Simulation summary

## Au₃LiNaKP₂ (R3m, no. 160)
DFT-r2SCAN results
hole eff. mass (directional harmonic avg.): 0.227 m_0
highest Gamma-point phonon wavenumber of the calculated cell: 368.4 1/cm

## Cd₄Zn₂S₅Se (P1, no. 1)
DFT-PBEsol results
hole eff. mass (directional harmonic avg.): 0.294 m_0
arithmetic mean of the Voigt and Reuss shear moduli: 21.41 GPa
modulus of elasticity (Hill average): 57.82 GPa
highest Gamma-point phonon wavenumber of the calculated cell: 304.8 1/cm
ΔE_mix vs. C222 Zn₆S₅Se and C222 Cd₆S₅Se: 6.588 meV atom⁻¹
VRH Poisson's ratio: 0.350

## Ge₂AlTaO₆ (R3, no. 146)
rev-vdW-DF2 results
hole eff. mass (directional harmonic avg.): 0.632 m_0

## ordered CsAl₀.₅Ga₀.₅C₂O₆ (P1̄, no. 2)
DFT-PBEsol results
remark: doubtful: it relaxed to a cell whose proportions differ from the given one's by over 8%
hole eff. mass (directional harmonic avg.): 4.815 m_0
ΔE_mix vs. R3̄ CsAlC₂O₆ and R3̄ CsGaC₂O₆: 0.864 meV atom⁻¹

## Nb₂AgCuO₆ (P2₁, no. 4)
DFT-PBEsol results
hole eff. mass (directional harmonic avg.): 2.859 m_0
ΔE_mix vs. P21/c CuNbO₃ and P21/c AgNbO₃: 19.38 meV atom⁻¹

## Sn₂ZrS₂Se₄ (C2/m, no. 12)
r²SCAN+D3(BJ) results
remark: doubtful
hole eff. mass (directional harmonic avg.): 0.391 m_0

## ordered Y₂NBr₁.₅Cl₁.₅ (Cm, no. 8)
DFT-r2SCAN results
hole eff. mass (directional harmonic avg.): 2.741 m_0
ΔE_mix vs. C2/m Y₂NCl₃ and C2/m Y₂NBr₃: 0.361 meV atom⁻¹

## GaAl₂Li₃O₆ (C2/m, no. 12)
DFT-PBEsol results
hole eff. mass (directional harmonic avg.): 1.321 m_0
arithmetic mean of the Voigt and Reuss shear moduli: 97.57 GPa
modulus of elasticity (Hill average): 238.6 GPa
highest Gamma-point phonon wavenumber of the calculated cell: 659.6 1/cm
ΔE_mix vs. R3̄m LiAlO₂ and R3̄m LiGaO₂: 7.549 meV atom⁻¹
VRH Poisson's ratio: 0.223

## ordered SnS₀.₅Se₁.₅ (P1̄, no. 2)
SCAN+rVV10 results
remark: doubtful
hole eff. mass (directional harmonic avg.): 0.603 m_0

## InSbSe₃ (Cmc2₁, no. 36), nanosheet, 2-layer
r²SCAN+D3(BJ) results
hole eff. mass (directional harmonic avg.): 0.327 m_0

## CdV₂Cl₆ (C2/m, no. 12), nanosheet, 2-layer
rVV10 results
remark: not the ground state; doubtful
hole eff. mass (directional harmonic avg.): 4.106 m_0

## ordered Ga₀.₁₂₅Al₀.₈₇₅Sb₀.₅As₀.₅ (Pmm2, no. 25)
DFT-PBEsol results
hole eff. mass (directional harmonic avg.): 0.165 m_0
ΔE_mix vs. Pmm2 GaAl₇As₈ and Pmm2 GaAl₇Sb₈: 33.23 meV atom⁻¹

## Zn4As5P3 (P1)
TASK results
remark: doubtful
hole eff. mass (directional harmonic avg.): 0.593 m_0

## RaBe2P2 (I4/mmm)
BEEF-vdW results
hole eff. mass (directional harmonic avg.): 0.249 m_0

## Ag₂MgGeO₄ (I4̄, no. 82)
DFT-PBEsol results
remark: doubtful: the gap is so narrow that the bands may be inverted
hole eff. mass (directional harmonic avg.): 2.543 m_0

## Li₂KSb (Pmmn, no. 59)
DFT-r2SCAN results
hole eff. mass (directional harmonic avg.): 0.391 m_0
arithmetic mean of the Voigt and Reuss shear moduli: 12.06 GPa
modulus of elasticity (Hill average): 29.45 GPa
highest Gamma-point phonon wavenumber of the calculated cell: 401.7 1/cm
VRH Poisson's ratio: 0.221
longitudinal wave speed cL in a polycrystal: 3.576 km/s

## ordered Cs₀.₅K₀.₅S₀.₅Se₀.₅ (P3m1, no. 156)
DFT-PBEsol results
remark: doubtful
hole eff. mass (directional harmonic avg.): 1.829 m_0

## AlSc₂B₃N₆ (P31m, no. 157)
vdW-DF3-opt2 results
hole eff. mass (directional harmonic avg.): 1.364 m_0

## PtSn₄S₃Se₇ (Cm, no. 8)
rVV10 results
remark: doubtful: differences from other cells or methods may come from unequal k-meshes, smearings or other settings
hole eff. mass (directional harmonic avg.): 0.395 m_0

## SnHfS₄ (C2/c, no. 15)
HLE17 results
hole eff. mass (directional harmonic avg.): 1.248 m_0

## TaLaCa₂O₆ (C2/m, no. 12)
r²SCAN+D3(BJ)-ATM results
hole eff. mass (directional harmonic avg.): 2.255 m_0

## Ga₂BaO₄ (P6₃22, no. 182)
DFT-PBEsol results
remark: doubtful
hole eff. mass (directional harmonic avg.): 0.929 m_0

## Bi₄O₄TeS (Cmmm, no. 65)
DFT-r2SCAN results
hole eff. mass (directional harmonic avg.): 0.495 m_0
ΔE_mix vs. Pnnm Bi₂O₂S and Pnnm Bi₂O₂Te: 22.20 meV atom⁻¹

## RbTeS₂ (P1, no. 1)
DFT-r2SCAN results
remark: doubtful
hole eff. mass (directional harmonic avg.): 0.922 m_0